Crystal & Symmetry & Theory & Result \\
\hline
InBP$_2$ & R3m & PET-OMAD-S (machine-learned potential) & elastic constant C44 44.38 GPa \\
Co$_3$IrSi$_4$ & R3 & DFT-PBEsol & elastic constant C44 105.7 GPa; Poisson's ratio (Hill average) 0.311; longitudinal speed of sound in a polycrystal 6.634 km/s; transverse speed of sound in a polycrystal 3.472 km/s; elastic Debye temperature 515.3 K \\